{"compound": "non-crystalline InGaZnO₄ formed by cooling at 270 kelvin per picosecond", "system": "mean spectrum of 64 random O atoms, defect-free, 1 eV broadening, energy scale calibrated to ZnO's measured peak", "method": "r²SCAN with a full core hole", "remark": "not checked against measurements; a learned potential made the glass", "O K-edge XAS cross section at the maximum of the sole peak [Mb]": 0.94}